Task: estimate the r2SCAN+D3(BJ) result for Bi2S2Te (space group R3m).
Answer: theoretical smallest direct gap 0.927 eV

Task: estimate the DD-RSH-CAM result for O2BrF (space group Cc).
Answer: theoretical smallest direct gap 7.100 eV

Task: estimate the HSE06 hybrid DFT result for K2ZrF6 (space group P-62m).
Answer: theoretical smallest direct gap 9.071 eV

Task: estimate the GW (G0W0 from HSE06) result for Ga2Al4As5P (space group P3m1).
Answer: theoretical smallest direct gap 2.296 eV

Task: estimate the HSE06 hybrid DFT result for Ba2LaTaO6 (space group R-3) (remark: doubtful: the cell's symmetry or starting geometry may have kept it from a lower structure).
Answer: theoretical smallest direct gap 5.271 eV and mh* (harmonic average over directions) 1.856 mₑ

Q: What does r2SCAN meta-GGA give for Ca2GeS3 (space group C2/c)?
A: The theoretical smallest direct gap is 2.564 eV.

Task: estimate the HSE06 hybrid DFT result for SrLuAgSSe2 (space group Cmcm).
Answer: theoretical smallest direct gap 2.719 eV

Task: estimate the HSE03 result for cubic potassium chlorostannate.
Answer: theoretical smallest direct gap 3.515 eV

Q: What does rev-vdW-DF2 give for Ge2S3 (space group R-3)?
A: The theoretical smallest direct gap is 0.419 eV.

Q: What does HSEsol give for C4H8N10O8 (space group P-1) (P = 6 GPa)?
A: The theoretical smallest direct gap is 3.666 eV and the mh* (harmonic average over directions) is 2.857 mₑ.

Q: What does optB88-vdW give for PbSrTi2O6 (space group P4/mmm) (P = 6 GPa)?
A: The theoretical smallest direct gap is 2.108 eV.

Q: What does HSE06+D3 give for As2S2Se (space group R-3m) (+1.5% biaxial (0001) strain at constant perpendicular cell length)?
A: The theoretical smallest direct gap is 1.413 eV, the mh* (harmonic average over directions) is 0.651 mₑ, the energy relative to the unstrained structure is 4.481 meV/atom and the average of the two in-plane principal stresses (tension taken as positive) is 2.224 GPa.